Sc4PdGaAl2 (space group R-3m) by r2SCAN -> occupation n_4p per Ga atom 2.5, band center ε_4p − E_F of occupied Ga states -2.79 eV, occupation n_3p per Al atom 2.5, band center ε_3p − E_F of occupied Al states -2.45 eV
Ac3MnGa2O9 (space group C2/m) by r2SCAN+U -> absolute difference between majority- and minority-spin VBM energies 1.83 eV, conduction band edge splitting ΔE_c between spin channels 1.97 eV
K4Ce3MnSe8 (space group R-3m) by r2SCAN+rVV10 -> magnetic moment at the Ce site 0.74 Bohr magnetons, magnetic moment at the Mn site 4.54 Bohr magnetons
Ag2AuV3S6 (space group P-62m) by r2SCAN -> Drude plasma frequency 0.44 eV, square root of the mean-square Fermi velocity 1.61 ×10⁵ m/s, ρ_0 × λ 472 ×10⁻¹⁶ Ω m², lowest free-carrier plasma energy 0.32 eV, max. plasma freq. 0.61 eV, resistivity–mean free path product along the best axis 267 ×10⁻¹⁶ Ω m²
Ni6IrZn (space group P4/mmm) by r2SCAN -> absorption cross section per particle volume (C_abs/V) for a small sphere immersed in water, 400 to 700 nm 13 μm²/μm³, absorption cross section per particle volume (C_abs/V) for a small sphere immersed in water, 700 to 1350 nm 2.9 μm²/μm³
knebelite (MnFeSiO4) by r2SCAN+U -> E above hull 8 meV per atom, mass per unit volume 4.27 g/cm³; vs lab value: density = 4.1 g/cm³ (olivine, printed as specific gravity)
AgMnS2 (space group C2/m) by r2SCAN (remark: elastically unstable) -> elastic tensor component C11 92.0 GPa, elastic tensor component C12 31.0 GPa, elastic tensor component C13 45.7 GPa, elastic tensor component C22 82.8 GPa, elastic tensor component C23 47.9 GPa, elastic tensor component C33 207 GPa
KSrVCl6 (space group P-31c) by HSE06 -> calculated band gap E_g 3.07 eV
Cr(BF4)2 (space group C2/c) by r2SCAN+U -> average chromium spin moment with its induced spin polarisation included 4 Bohr magnetons
C13H10Cl2N2O (space group P-1) by r2SCAN+rVV10 shifted to the HSE06 gap -> refractive index in the long-wavelength limit 1.84, high-frequency dielectric constant 3.38, RI at 589 nm 1.91, static electronic birefringence 0.471, double refraction for 589 nm light 0.568, Abbe number V_d 13
Sr8In2Ga (space group C2/m) by r2SCAN -> magnetic moment at the In site -0.05 Bohr magnetons, magnetic moment at the Ga site -0.20 Bohr magnetons
Ti2IrSe6 (space group C2/m) by r2SCAN+rVV10 -> lightness (L*) 68, CIELAB a* -4, CIELAB yellow-blue coordinate b* 2, chroma C* 5